Computed values

rutile tin dioxide, In$_{Sn}$, total magnetization (μB): 1 for q = 0, 0 for q = -1; DFT-HSE06; charge-state transition level (0/-1) referenced to the VBM: 0.54 eV; charge-state transition level (0/-1) under the CBM: 2.33 eV